First-principles data

Formula & Space group & Functional & Result \\
\hline
AuTi$_2$N & P6$_3$/mmc & r2SCAN & Ti–N nearest-neighbor distance 2.08 Å; Ti–Au nearest-neighbor distance 2.84 Å \\
Li4Ho3YS8 & R-3m & r2SCAN & CBM effective mass 0.51 m_e \\